First-principles data

compound; space group; theory; remark; result
rhombohedral Ru4 Zn1 Zr3; R3̄m, #166; DFT-r2SCAN; -; N(EF) 0.38 per eV per atom
C22H24N6O12Zn2; P-1; r²SCAN+rVV10; -; conduction-band effective mass 13.00 m_0
orthorhombic Ag5 Au2 Ge1; Pbam, #55; DFT-r2SCAN; -; "average Bader volume of Ag 16.5 Å3; average Bader volume of Au 20.1 Å3; average Bader volume of Ge 16.5 Å3"
orthorhombic Al1 As3 Ca3; Pnma, #62; DFT-r2SCAN; -; "average Ca Bader charge 1.43 e; average Al Bader charge 1.92 e; average As Bader charge -2.07 e"
monoclinic C₆H₆Cl₂N₂Pt; P2₁/c, #14; r²SCAN+rVV10; -; E_coh (SOC) 4.77 eV/atom
orthorhombic Al3 Cu4 Zn1; Pmma, #51; DFT-r2SCAN; -; "Im ε_inter at ħω = 3 eV 14; Im ε_inter at ħω = 5 eV 6.1"
tetragonal pentaerythritol (C₅H₁₂O₄); -; DFT-r2SCAN; -; r²SCAN energy gap without spin-orbit interaction 5.73 eV
orthorhombic Nb8 O14 Sr1; Pbam, #55; r²SCAN shifted to the HSE06 gap; -; "n∞ 3.24; electronic dielectric constant 10.5; refractive index at a wavelength of 589 nm 3.14; birefringence Δn at long wavelengths 0.390; Δn(589 nm) 0.270; direct absorption edge (α = 1 μm⁻¹) 0.94 eV"
monoclinic C₄H₁₄Cl₂N₂OV; C2/c, #15; DFT-HSE06; -; "maximum absolute local magnetic moment on V (atomic-sphere integration) 0.69 Bohr magnetons; maximum absolute local magnetic moment on O (atomic-sphere integration) 0.10 Bohr magnetons"
orthorhombic Mo3 Nb3 V2; Immm, #71; DFT-r2SCAN; metallic, and in good metals electrons carry most of the heat; "ratio of bulk modulus to shear modulus 2.83; longitudinal sound velocity 5.98 km/s; shear wave velocity 2.93 km/s; mean sound velocity vm 3.29 km/s; Debye temperature 390 K; minimum lattice thermal conductivity κ_min 1.0 W m⁻¹ K⁻¹"
triclinic C₁₀H₂₀Cl₂CuN₄O₁₀; P1̄, #2; r²SCAN+rVV10; -; "ratio of bulk modulus to shear modulus 2.53; longitudinal sound velocity 4.05 km/s; shear wave velocity 2.06 km/s; mean sound velocity vm 2.31 km/s; Debye temperature 329 K; minimum lattice thermal conductivity κ_min 1.0 W m⁻¹ K⁻¹"
orthorhombic Gd1 Sn2; Cmcm, #63; DFT-r2SCAN; -; "average Bader volume of Gd 19.5 Å3; average Bader volume of Sn 30.5 Å3"
orthorhombic ordered Hf₀.₂₅Zr₀.₇₅Bi; Pmmn, #59; r²SCAN+rVV10; -; "average Hf Bader charge 1.11 e; average Zr Bader charge 1.17 e; average Bi Bader charge -1.16 e"
Ba6PtAg2; P21/c; DFT-r2SCAN; -; "Ba 5d partial density of states at the Fermi level per eV per Ba atom 0.83; Pt 5d partial density of states at the Fermi level per eV per Pt atom 0.063; Ag 4d partial density of states at the Fermi level per eV per Ag atom 0.018"
tetragonal Ni3 Ti2 Zn1; P4/mmm, #123; DFT-r2SCAN; -; "volume-normalized absorption cross section of a small nanosphere in water (400–700 nm) 11 μm²/μm³; volume-normalized absorption cross section of a small nanosphere in water (700–1350 nm) 6.9 μm²/μm³"
monoclinic ordered Hf₀.₂₅Zr₀.₇₅Cu; Cm, #8; DFT-r2SCAN; -; "unscreened free-electron (Drude) plasma energy 2.44 eV; minimum unscreened plasma energy over polarizations 2.16 eV; energy of the lowest-lying plasmon 14.91 eV; plasmonic quality factor −ε1/ε2 at 633 nm 0.40; opaque-surface solar absorptance α_sol 40 %; luminous transmittance of a 10 nm thick film 30 %"